A free-standing 0.63 nm diameter [100] nanowire of Ta2Si [I4/mcm] (12 atoms per repeat, as Ta8Si4) was studied in r²SCAN (remark: magnetic here, unlike the bulk, perhaps spuriously), where its largest atomic magnetic moment equals 0.18 μB, its lowest atomic magnetic moment (negative if opposed to the largest) equals -0.06 μB and its net sum of the atomic magnetic moments (per 12-atom cell) equals 0.47 μB.
Within PBEsol on rescaled r2SCAN geometries, a free-standing [111] nanowire (d = 0.63 nm) of AlNb3 [Pm-3n] (16 atoms/cell, cell formula Al4Nb12) (remark: partly reconstructed from the ideal cut; functionals differ widely on its moments; its moments gain little, and may vanish with more k-points) is found to have a largest atomic magnetic moment of 0.00 μB.